Calculated properties

crystal; space group; theory; formation energy [eV/atom]
ordered Cd0.6Zn0.4Te; R3m, no. 160; GGA-PBEsol; -0.37
Ni2ZnSi2; C2/m, no. 12; HSE; -0.28